thermal ALD of CuAl on Al/Cu-terminated η2-CuAl(001) (axes b < c < a) from Cu(P(CH3)3)Cp, then Al(CH3)3, doses: 10 Pa for 2 s then 100 Pa for 10 s, with 5 s purges by a mean-field microkinetic model on optB88-vdW//rev-vdW-DF2 (worse than guessing on published processes) (remark: this model missed its lab check; the precursor already loosens a ligand as it lands; the model has no sink for the precursor's carbon, so any that stays limits growth; saturation is unsure, as dense layers rebuild the surface; the cycles deposit an excess of the co-reactant's metal, with solid C favoured; the co-reactant alone keeps depositing its own metal) -> net areal density of Al atoms added per cycle at 400 °C 2.8 atoms/nm², net areal density of Cu atoms added per cycle at 400 °C 0.048 atoms/nm²
HfZrO4 (space group Pc), Rh on Hf's site, net spin 1 μB at charge -2 and 0 μB at charge -3, in a metastable form at charge -3 by r²SCAN (remark: this method missed its lab check) -> (3-/2-) charge transition level above the VBM 3.71 eV, (3-/2-) charge transition level below the CBM 0.76 eV
pristine (-111) facet of m-ZrO$_2$, surface Zr atom (bonded to 6 O and H; 0.9 Å below the adsorbate-free surface's top heavy atom) beside intact adsorbed SiH2Cl2, surface coverage 0.75 nm⁻² by HSE06 ΔSCF on r2SCAN+rVV10 geometries (remark: its lab check passed, but had no case like this; its calibration, in a metal, may not carry over; at best metastable, as a reacted form is lower; less sure for a transition metal in a compound) -> Zr 3d5/2 BE (vs. E$_{vac}$ of the adsorbate-free surface, one-point calibration to experiment) 186.73 eV
amorphous In-Zn-O with In:Zn = 1:5, Zn atom (bonded to 5 O; 3.92 Å from the defect) at an O vacancy holding two H (charge 0; as two H on metals; the missing O was bonded to 2 In and 2 Zn; nearest metals Zn at 1.9 Å, In at 2.2 Å, In at 2.5 Å, Zn at 2.7 Å and Zn at 3.6 Å) by r²SCAN (remark: not checked against measurements; a learned potential made the glass; with the core hole its sign may differ) -> initial-state ΔBE(Zn 1s) vs. the Zn mean in the defect-free film -0.29 eV, defect-induced initial-state shift in the Zn 1s binding energy of the same atom -0.02 eV
rutile tin dioxide (space group P4$_2$/mnm), ($\mathrm{Nb_{Sn}}$–$\mathrm{Zn_{Sn}}$) defect complex, charge +1, spin 1, about C1 symmetry, nucleus: Sn with 6 O at 2.01 to 2.17 Å, 2.17 Å from the atom with the most spin, mean of 2 alike by r2SCAN on HSE06 geometries -> Voronoi atomic spin population ρ -0.007 electrons
Ga dangling bond with two As and one O back-bond near the Al$_2$O$_3$/cation-terminated In$_{0.5}$Ga$_{0.5}$As(001) interface, 0.5 Å into the In0.5Ga0.5As from interface 1, the upper cation-terminated (001) face of In0.5Ga0.5As against Al2O3, total charge 0, reaction: Ga-H + H′2 → Ga-H′ + HH′ by r²SCAN (remark: one path at one site in one model; only H's modes are counted; not checked against measurements) -> ZPE correction to the forward barrier (H) 0.017 eV, ZPE correction to the forward barrier (D) 0.012 eV, zero-point contribution to the barrier of the back reaction with hydrogen 0.010 eV, zero-point shift of the backward barrier, ²H 0.007 eV, zero-point vibrational energy (ZPVE) correction to the energy of reaction, with H 0.007 eV, ZPE(final state) − ZPE(initial state), D isotope 0.005 eV
adsorbate-free Al (111) facet, C atom (bonded to H and 2 C, and to Al of the surface) of intact adsorbed CoCp(CO)2, surface coverage 0.91 nm⁻² by RPBE ΔSCF on r2SCAN+rVV10 geometries (remark: its lab check passed, but had no case like this; partly dissociated, with a bond stretched by over 18%) -> C 1s core-level binding energy (CLBE, Fermi-level reference, aligned to one measured peak) 283.69 eV
H/Ge(111) at a coverage of one H on every top-layer Ge atom, etch step (*Ge)GeH2Cl + HF(g) + H2O(g) → *GeH + GeH2ClF(g) + H2O(g) (HF breaking the last Ge-Ge back bond, with H2O as the proton's relay), simulation box with 1.25 nm² in-plane area by HSE06-D3(BJ)//r2SCAN+rVV10 with a ωB97M-V cluster correction (remark: not checked against measurements) -> energy of co-adsorption of both molecules prior to reaction (exothermic negative) -0.71 eV, overall reaction energy (isolated reactants to isolated products) 0.17 eV, energy change on forming the adsorbed products from the separated reactants -0.42 eV, energy change on desorption of both gaseous product molecules 0.59 eV
SiHCl$_3$ on silicon-terminated tetragonal WSi$_2$(112) with a pre-existing N(CH$_3$)$_2$ coverage of 4.0 per nm², slab area 1.24 × 10⁻¹⁴ cm² per cell by rev-vdW-DF2 -> Bader charge on the adsorbate (net) -0.01 e, adsorption-induced work function change 0.23 eV, ω$_{max}$ of the adsorbate (harmonic) 2204 1/cm
amorphous In-Zn-O with In:Zn = 2:1, O atom (bonded to 2 In and 2 Zn; 2.99 Å from the defect) at two interstitial H from a split H2 (charge 0; as one H on metal and a hydroxyl; the metals nearest to either H are Zn at 1.6 Å, Zn at 1.7 Å, In at 2.6 Å, Zn at 2.6 Å and In at 2.6 Å) by r²SCAN (remark: not checked against measurements; a learned potential made the glass; with the core hole its sign may differ) -> initial-state ΔBE(O 1s) vs. the O mean in the defect-free film -0.07 eV, defect-induced initial-state shift in the O 1s binding energy of the same atom 0.04 eV
adsorbate-free Cu (100) facet, surface Cu atom (bonded to 8 Cu, and to N of the adsorbate; 0.1 Å above the adsorbate-free surface's top heavy atom) beside intact adsorbed NH3, surface coverage 0.99 nm⁻² by r2SCAN+rVV10 -> d$_{min}$(Cu–Cu) 2.56 angstrom, max. Cu-Cu bond distance 2.57 angstrom, distance from surface Cu to the bonded N atom of the adsorbate 2.07 angstrom
reaction of OH⁻ with the SiGe oxide model cluster Ge(OH)F$_2$-OSiH$_3$ in water that breaks the Ge–O bond, 3 additional explicit water molecules, 1 M etchant, associative mechanism by PBE0-D3(BJ)/SMD//B3LYP-D4 (remark: this method missed its lab check) -> G$_{rel}$ of the 3rd intermediate (adduct, T = 25 °C, zero at isolated reactants) -60.7 kJ mol⁻¹, G(TS4) − G(separated reactants) at 25 °C (TS4 involving 2 H transfers) -32.7 kJ mol⁻¹, ΔG of adduct intermediate IM4 with respect to the separate reactants at 25 °C -46.8 kJ mol⁻¹, relative Gibbs energy of transition state 5 (Ge–O scission, 25 °C, separated reactants = 0) -45.6 kJ mol⁻¹, G$_{rel}$ of the product complex (25 °C, reference: infinitely separated reactants) -82.4 kJ mol⁻¹
hydroxylated monoclinic HfO2(-111), with 2.3 terminal OH and 2.3 bridging OH per nm², band of the bend of OH bonded to two Hf (the highest in wavenumber of 3 such; one mode per cell) at the reacting site after the step O-H* + HfCl4 → O-HfCl3* + HCl, 1.3 nm² cell by PBEsol (remark: not checked against measurements; the product may have lower forms; rough, from few k-points) -> IR band intensity per simulation cell (sum over both field directions parallel to the surface) 100 km/mol
loss of one H atom from adsorbed H$_2$O to the Mo(321) surface, leaving OH* and H*, at a CH$_2$CHCH$_2$ precoverage of 2.7 per nm², slab area 1.11 × 10⁻¹⁴ cm² per cell by RPBE//rev-vdW-DF2 (remark: any barrier to entering the layer is left out) -> TS energy vs. gas-phase reactant 0.35 eV
LaCl$_3$(10-10), reaction La(SCH3)3* → La vacancy + La(SCH3)3(g) at a top La atom (originally bonded to 8 Cl), periodic surface cell, 1.96 nm² in area by ωB97M-V//r2SCAN+rVV10 (remark: not checked against measurements) -> energy to desorb the etch product 6.70 eV
an O vacancy with added N near the interface of Al2O3 on Al0.25Ga0.75N(0001), 1.1 Å into the amorphous Al2O3 from interface 2, the N face, (000-1), of Al0.25Ga0.75N against Al2O3 by HISS (remark: one site in one model; a nearby site is lower; a lower state of another sort isn't counted; a lower structure may be missing; not checked against measurements) -> N BE w.r.t. isolated atom (Fermi level at Al$_{0.25}$Ga$_{0.75}$N VB maximum, positive = bound) 3.08 eV
amorphous SiO2 with 1.4 free OH per nm², etch step (*O)3SiF + HF(g) + H2O(g) → (*O)2SiF2 + *OH + H2O(g) (HF breaking the Si-O back bond, with H2O as the proton's relay), at the Si that starts bonded to F at 1.58, O at 1.63, O at 1.63 and O at 1.65 Å, whose 1.65 Å bond breaks, 1.45 nm² cell by rev-vdW-DF2//r2SCAN+rVV10 (remark: not checked against measurements; one patch of a glass that a learned potential made; one site of one small amorphous model; the surface is metastable, as it has a lower form) -> energy of co-adsorption of both molecules prior to reaction (exothermic negative) -1.07 eV, reaction energy ΔE at the most favourable site found (isolated reactants to isolated products) -1.83 eV
the transition state for diffusion of B into the Si/Ti-terminated Ti5Si3(0001) surface, 2.1 B atoms/nm², between its most stable site on the surface and that up to 2.15 Å deep by rev-vdW-DF2 -> height of the boron atom over the uppermost atoms of the pristine surface 0.30 angstrom, nearest-neighbor B–Si distance 2.00 angstrom, nearest-neighbor B–Ti distance 2.04 angstrom, partial charge on B from Bader analysis -1.41 e
rutile TiO2 with 4 V for Ti and 1 Ti vacancy in 12 formula units, lowest arrangement found, stress-free, space group P1, the ideal rutile cell's axes a ≤ b by r2SCAN+rVV10 (remark: not checked against measurements; another form of the cell is lower in this method; the cell is polar, so this may be a frozen ferroelectric's response; undoped rutile TiO2 comes out much too soft; includes local shifts around the defects) -> polarization P from ionic displacements and formal charges 22.5 μC/cm2
aqueous conversion of [Bi(C2H3N3)2(H2O)6]³⁺ (square antiprismatic, singlet, ligand bound by 2 ring N, protonated at ring N ×2) to [Bi(C2H3N3)2(H2O)5]³⁺ (pentagonal bipyramidal, singlet, ligand bound by 2 ring N, protonated at ring N ×2), balanced by liquid water; ligand, in any protonation state: 1,2,4-triazole by LC-ωPBE-D3(BJ)/SMD//B3LYP-D4 with no outer waters (remark: not checked against measurements) -> standard free energy change ΔG° at 25 °C 1.7 kJ mol⁻¹
4H-SiC (space group P63mc), Ga on Si's site next to a vacancy of C, 4H polytype, charge 0, spin 1/2, on the hexagonal site of Si and the quasi-cubic site of C, about Cs symmetry, nucleus: Si with 3 C at 1.87 to 1.91 Å, 3.19 Å from the atom with the most spin, mean of 2 alike by r2SCAN on HSE06 geometries (remark: the isotropic part lacks core polarization) -> Si-29 contact hyperfine constant -103 MHz, anisotropic HF interaction constant b for ²⁹Si (defined by A∥ = a + 2b) -9.99 MHz
C-type yttrium oxide, ($\mathrm{F_{O}}$–$\mathrm{Ge_{Y}}$) defect complex, q = +2, 6-fold coordinated Y site, host Y–O bond lengths 2.25–2.33 Å by r²SCAN (remark: such values missed their lab check) -> initial-state O 1s core-level shift ΔE$_B$ with respect to the perfect crystal for the atom at 3.6 Å from the defect centre 0.53 eV, initial-state O 1s core-level shift ΔE$_B$ with respect to the perfect crystal for the atom at 4.1 Å from the defect centre 0.51 eV, initial-state O 1s core-level shift ΔE$_B$ with respect to the perfect crystal for the atom at 4.3 Å from the defect centre 0.49 eV, initial-state O 1s core-level shift ΔE$_B$ with respect to the perfect crystal for the atom at 4.4 Å from the defect centre 0.55 eV
magnesium oxide (MgO) (space group Fm-3m), $\mathrm{Tc_{Mg}}$, spin state with total moment 2 μB for defect charge +3 and 3 μB for defect charge +2 by HISS (remark: such values missed their lab check) -> full width at half maximum of the emission band at 0 K for electron capture at charge +3 0.76 eV
IrO$_2$(110) at zero adsorbate coverage, etch step *Ir + *OH + HF(g) → *Ir-F + H2O(g) (HF turning OH into H2O; once the site has reacted with 1 HF), periodic surface cell, 1.20 nm² in area by rev-vdW-DF2//r2SCAN+rVV10 (remark: not checked against measurements; a better way to the gas may need less; a structure isn't fully relaxed; its electronic state is in doubt; other bonds change too; the saddle covers only part of the step) -> overall energy barrier, desorption included (largest energy rise from any state to any later state) 2.31 eV